Simulation summary

In7AlP8 (F-43m)
functional: SCAN
remark: doubtful: it includes the strain energy of another functional's geometry
E_form: -0.39 eV atom⁻¹

FeIr2Cd3 (P4/mmm)
functional: MS2
remark: not the ground state; doubtful: it includes the strain energy of another functional's geometry
E_form: 0.34 eV atom⁻¹